compound & space group & functional & energy of the cheapest swap of two unlike atoms [eV] \\
\hline
cubic ScFePd6 & No. 225 & DFT-r2SCAN & -0.32 \\